Relaxed structures from a DFT study of Zn2SnO4 (P4122) with Ge on 25% of the Sn sites (3.1×10²¹ cm⁻³); periodic array of neutral dopants, at the undoped r2SCAN lattice

They can include metastable forms, forms that only their symmetry keeps from distorting, and reference structures, such as a clean host or a free molecule. Many lattices were held, and may come from another functional.

A doped cell (1 Ge, 16 O, 3 Sn and 8 Zn atoms), relaxed in r2SCAN on the undoped crystal's lattice:
28
Lattice="6.133 0 0 0 6.133 0 0 0 8.6148" pbc="T T T"
O 4.454 0.169 0.018
Zn 0 1.382 0
Ge 3.066 1.455 0
O 4.465 2.883 0.052
Zn 1.584 4.605 1.048
O 3.161 1.574 1.937
Zn 4.703 0.003 2.116
O 6.043 1.555 2.084
Sn 4.669 3.054 2.114
O 6.051 4.568 2.145
O 3.202 4.561 2.237
Zn 1.549 1.546 3.182
O 4.55 3.185 4.207
Zn 0 4.741 4.307
Sn 3.066 4.691 4.307
O 4.566 6.072 4.257
O 1.583 3.185 4.408
O 1.567 6.072 4.358
Zn 4.584 1.546 5.432
O 2.931 4.561 6.378
Zn 1.43 0.003 6.498
O 0.09 1.555 6.531
Sn 1.464 3.054 6.501
O 0.082 4.568 6.47
O 2.972 1.574 6.678
Zn 4.549 4.605 7.567
O 1.679 0.169 8.597
O 1.668 2.883 8.562
